{"formula": "ordered Sc0.25In0.75N", "sg": "Cm", "xc": "DFT (LDA)", "calculated band gap [eV]": 0.84}
{"formula": "SnC2O6", "sg": "C2", "xc": "DFT-r2SCAN", "calculated band gap [eV]": 3.30}
{"formula": "Si7C", "sg": "Amm2", "case": "-1.2% biaxial strain in the (001) plane", "xc": "GFN1-xTB (tight binding)", "calculated band gap [eV]": 0.00}
{"formula": "TiPt3Si4", "sg": "Pm", "case": "6 GPa", "xc": "WC", "calculated band gap [eV]": 0.00}
{"formula": "Co2ZrSi2", "sg": "I4/mmm", "case": "+0.75% [100]/[001] shear strain", "xc": "DFT (LDA)", "calculated band gap [eV]": 0.00}
{"formula": "rock-salt zinc monoxide", "case": "+4.5% [110]/[001] shear strain", "xc": "HSE06@PBE", "calculated band gap [eV]": 2.37, "measured": "unstrained ZnO (P63mc): band gap = 3.44 eV (0 K, direct)"}
{"formula": "AlN (aluminium nitride)", "sg": "F-43m", "xc": "GW (G0W0 from PBEsol)", "calculated band gap [eV]": 4.78, "measured": "band gap = 5.34 eV (zinc blende, indirect)"}
{"formula": "quadruple perovskite calcium copper ruthenate", "xc": "SCAN", "calculated band gap [eV]": 0.00}
{"formula": "HfTaNbC3", "sg": "P-3m1", "case": "P-3m1 configuration, 33% heteroatomic pairs", "xc": "PW91", "calculated band gap [eV]": 0.00}
{"formula": "TiSiO4 (titanium orthosilicate)", "sg": "Cmmm", "xc": "GW (G0W0 from PBE)", "calculated band gap [eV]": 2.85}
{"formula": "HfTa2Si6", "sg": "C222", "xc": "PW91", "calculated band gap [eV]": 0.00}
{"formula": "ZnGeO3 (zinc metagermanate)", "sg": "R-3", "case": "fixed ZnSnO3 cell", "xc": "HSE06@PBE", "calculated band gap [eV]": 2.32}
{"formula": "ordered Al0.75Ga0.25P", "sg": "P-43m", "xc": "DFT-PBE", "calculated band gap [eV]": 1.67}
{"formula": "Mg4PbSiO8", "sg": "F-43m", "case": "biaxial ε_∥ = +2%, (111) plane", "xc": "mBJ", "calculated band gap [eV]": 2.93}
{"formula": "ordered GeS1.5Se0.5", "case": "2D sheet, fixed Sn2S3Se cell", "xc": "DFT-r2SCAN", "calculated band gap [eV]": 0.81}
{"formula": "WMo2S6", "sg": "Cm", "case": "-1.5% uniaxial strain along [010]", "xc": "HSE06@PBE", "calculated band gap [eV]": 1.32}
{"formula": "CsMn2Bi2", "sg": "I4/mmm", "xc": "BLYP", "remark": "not the ground state", "calculated band gap [eV]": 0.00}
{"formula": "IrRuNi2Si4", "sg": "Pm", "xc": "DFT-PBEsol", "calculated band gap [eV]": 0.00}
{"formula": "MoO3 (molybdic anhydride)", "case": "2D sheet, biaxial in-plane strain ε = +3%", "xc": "rSCAN", "calculated band gap [eV]": 2.37}
{"formula": "CsTlF3", "sg": "Fm-3m", "xc": "HSE06@PBE", "calculated band gap [eV]": 2.75}
{"formula": "CoCu", "sg": "P-6m2", "case": "-0.8% biaxial strain in the (10-10) plane", "xc": "WC", "calculated band gap [eV]": 0.00}
{"formula": "PbAl2ZrO6", "sg": "R32", "xc": "HSE06@PBE", "calculated band gap [eV]": 3.56}
{"formula": "TaW4Ru3", "sg": "P4/mmm", "xc": "DFT-PBEsol", "calculated band gap [eV]": 0.00}
{"formula": "Cu2ZnGeTe4", "sg": "I-42m", "case": "+2% biaxial strain in the (100) plane, other dimensions held", "xc": "DFT-r2SCAN", "calculated band gap [eV]": 0.00}